Computed values

Within r²SCAN+D4, (C2H4O)(Br2) (P-1, #2) is found to have a magnetic moment of 0.00 μB per atom. Within PBE, Cs5AuTe2 (C2/c) is found to have a magnetic moment of 0.00 μB per atom. Within HSEsol, As1 S2 Sr3 (P-62m, #189) is found to have a magnetic moment of 0.00 μB per atom. scheelite-type KTcO4 (I41/a) was studied in PBE, where its magnetic moment equals 0.00 μB per atom.